Calculations on an Al atom (bonded to 3 Cl, and to 3 O of the surface) of intact adsorbed Al2Cl6 on surface-hydroxylated (0001) α-Al$_{2}$O$_{3}$ (areal density of bridging OH = 15.3 nm⁻²) (surface coverage 0.73 nm⁻²) with r2SCAN ΔSCF on r2SCAN+rVV10 geometries (remark: its lab check passed, but had no case like this; partly dissociated, with a bond stretched by over 18%) yield an Al 2p3/2 binding energy shift relative to the substrate peak of 1.57 eV, an initial-state contribution to the substrate-referenced aluminum 2p3/2 binding-energy shift of 1.58 eV and a final-state relaxation term in BE(Al 2p3/2) − BE(substrate Al 2p3/2) of -0.01 eV. Calculations on an Al atom (bonded to O and 2 C, and to O of the surface) of intact adsorbed AlMe2(OiPr) on bare monoclinic HfO2(-111) (coverage 0.76 per nm²) with PBEsol ΔSCF on r2SCAN+rVV10 geometries (remark: not checked against measurements) yield an Al 2p3/2 binding energy shift vs. gaseous dimethylaluminum isopropoxide (reference Al bonded to O and 2 C) of -1.20 eV.